Calculated properties

compound	symmetry	system	theory	remark	result
Sn₂CuPdHf	I4̄m2	-	BEEF-vdW	-	density of electronic states g(E) within roughly 0.2 eV on either side of the Fermi level 0.425 states/eV per atom
Pt₄Ti₃	I4/mmm	lattice parameters set to Ti₃Cu₄ values	r²SCAN	-	density of electronic states g(E) within roughly 0.2 eV on either side of the Fermi level 0.719 states/eV per atom
Al₃Rh	Pmmn	-	TPSS	-	density of electronic states g(E) within roughly 0.2 eV on either side of the Fermi level 0.119 states/eV per atom; energy relative to the P63/mmc phase 33.49 meV per atom
Al₂AgNiRu	I4mm	(001) in-plane biaxial strain of +2.25%, no out-of-plane cell relaxation	optB86b-vdW	-	density of electronic states g(E) within roughly 0.2 eV on either side of the Fermi level 0.423 states/eV per atom; E(ε) − E(0) 14.66 meV per atom; ⟨σ∥⟩ (tension positive) 7.316 GPa
CaSr₂	R3̄m	-	LDA	-	density of electronic states g(E) within roughly 0.2 eV on either side of the Fermi level 1.481 states/eV per atom; average electron speed at the Fermi level 2.549 10⁵ m/s
OsV₂	P3̄m1	lattice parameters set to Nb₂Os values	r²SCAN+SOC	-	density of electronic states g(E) within roughly 0.2 eV on either side of the Fermi level 0.627 states/eV per atom
Pb₂Tl₂KCs	P4mm	-	HISS	doubtful	density of electronic states g(E) within roughly 0.2 eV on either side of the Fermi level 0.200 states/eV per atom
SrAu2	Fd-3m	on the lattice of SrPd2	LDA	-	density of electronic states g(E) within roughly 0.2 eV on either side of the Fermi level 0.511 states/eV per atom
Ti2VSi2Ge	Cmmm	-	r²SCAN+D3(BJ)	-	density of electronic states g(E) within roughly 0.2 eV on either side of the Fermi level 0.541 states/eV per atom
ScPtNiZn	I-4m2	-	HSE06	-	density of electronic states g(E) within roughly 0.2 eV on either side of the Fermi level 0.283 states/eV per atom; average electron speed at the Fermi level 7.408 10⁵ m/s
Ni₂TiLa	Amm2	-	HSE06	doubtful: the average over energy may be far from the value at the Fermi level itself, and can even change the other way	density of electronic states g(E) within roughly 0.2 eV on either side of the Fermi level 0.699 states/eV per atom
ZrMoN	P31m	-	vdW-DF-C09	-	density of electronic states g(E) within roughly 0.2 eV on either side of the Fermi level 0.372 states/eV per atom
L21 Ru₂VSi	-	-	r²SCAN-L	not the ground state	density of electronic states g(E) within roughly 0.2 eV on either side of the Fermi level 0.621 states/eV per atom; average electron speed at the Fermi level 1.898 10⁵ m/s; spin polarization near EF 97.22 %; largest atomic spin magnetic moment 0.978 μB
TiTaC₂	Pmmn	-	PBEsol	-	density of electronic states g(E) within roughly 0.2 eV on either side of the Fermi level 0.282 states/eV per atom
CuZrY₄	P4/mmm	-	rev-vdW-DF2	-	density of electronic states g(E) within roughly 0.2 eV on either side of the Fermi level 1.178 states/eV per atom
Mo₄CrNb₃	P4/mmm	-	r²SCAN	-	density of electronic states g(E) within roughly 0.2 eV on either side of the Fermi level 0.526 states/eV per atom